First-principles data

In5 Sb3 Sn1 Te1 [P1], electrons as charge carriers by HSE06 + SOC => thermopower S with 1e+18 carriers/cm³ at 600 K -108 uV/K, thermopower S with 1e+19 carriers/cm³ at 600 K -60 uV/K
Ca1 P2 Sr2 [Cmc2_1] by r2SCAN+rVV10 => square root of the a-axis mean-square displacement of P at 298 K 0.099 angstrom, P rms displacement from equilibrium along b, ⟨u_b²⟩^(1/2), at 298 K 0.106 angstrom, square root of the c-axis mean-square displacement (MSD) of P at 298 K 0.114 angstrom
I1 O1 Pr1 [P4/nmm], valence-band holes by HSE06 => maximum PF/τ at 300 K 23 ×10¹⁰ W/(m K² s), maximum PF/τ at 600 K 57 ×10¹⁰ W/(m K² s), maximum PF/τ at 900 K 84 ×10¹⁰ W/(m K² s)
As1 Se1 Si1 [Pnna] by r2SCAN+rVV10 => formation energy -0.3 eV/atom
As1 N1 Sr3 [Pnma] by r2SCAN and r2SCAN+rVV10 => high-frequency dielectric constant 6.98, ionic contribution to the dielectric constant 15.8, refr. index 2.64, optical birefringence 0.036, below-gap reflectance 0.203, electronic polarisability 20.7 Å³ per formula unit
Ca1 O8 Te3 [C2/c], T = 300 K by r2SCAN => 50% quantile of the κL-weighted phonon frequency distribution for a 100 nm grain size 67 cm^-1, 90% quantile of the κL-weighted phonon frequency distribution for a 100 nm grain size 245 cm^-1
LiIn(IO3)4 [P-1] by r2SCAN+rVV10 => cell volume per atom 15 Å³ per atom
Cr2 Cs6 O7 [P2_1/c] by r2SCAN+U => vibrational Helmholtz free energy at 50 K 41 meV atom⁻¹, vibrational Helmholtz free energy at 100 K 35 meV atom⁻¹, vibrational Helmholtz free energy at 200 K 12 meV atom⁻¹, vibrational Helmholtz free energy at 298 K -20 meV atom⁻¹, vibrational Helmholtz free energy at 600 K -160 meV atom⁻¹, vibrational Helmholtz free energy at 1000 K -403 meV atom⁻¹
Co1 Cu2 S8 Sn3 [R-3m] by r2SCAN (remark: has imaginary modes; without LO-TO splitting) => ω_max(Γ) 366 cm^-1
Al2 As4 Sr3 [C2/c] by r2SCAN+rVV10 and r2SCAN => electron–LO-phonon coupling constant αe 1.23, electron polaron binding energy 31 meV, e⁻ polaron eff. mass 0.89 m_0, hole–LO-phonon Fröhlich coupling αh 0.881, polaron binding energy for holes 22 meV, polaron mass for holes 0.41 m_0
BaSm2PtO5 [P4/mbm], at 600 K by r2SCAN => lattice thermal conductivity along the a axis 1.7 W/mK, phonon thermal conductivity along b 1.7 W/mK, κ_lat (c axis) 2.2 W/mK
CuUO4 [P21/c], at 600 K by r2SCAN => median mean free path Λ of thermal energy carriers 16 nm, v_median of heat-carrying phonons 2.5 km s⁻¹, median τ of heat-carrying phonons 5.8 ps